DFT results

Q: What does r2SCAN+rVV10 give for La2Pd2ZnCd (space group P-3m1)?
A: The mean atomic volume is 23.1 Å³/atom.

Task: estimate the PET-MAD-S 1.6 (machine-learned potential) result for InGeTe2 (space group Fd-3m).
Answer: mean atomic volume 28.4 Å³/atom

Task: estimate the r2SCAN result for La2Ga2ZnCd (space group P-3m1).
Answer: mean atomic volume 24.6 Å³/atom

Task: estimate the PBEsol result for Ag2CaI4 (space group C2/m).
Answer: mean atomic volume 35.6 Å³/atom

Task: estimate the r2SCAN result for V3Mo2Cr4 (space group P-3m1) (at a pressure of 10 GPa).
Answer: mean atomic volume 12.4 Å³/atom

Q: What does LDA give for PdN2F14 (space group I4/m)?
A: The mean atomic volume is 10.6 Å³/atom.

Task: estimate the SevenNet-0 (machine-learned potential) result for VMn2Ge (space group P4/mmm) (remark: doubtful: it relaxed to a cell whose proportions differ from the given one's by over 8%).
Answer: mean atomic volume 12.4 Å³/atom

Q: What does r2SCAN give for AgSeO3 (space group P21/m)?
A: The mean atomic volume is 12.4 Å³/atom.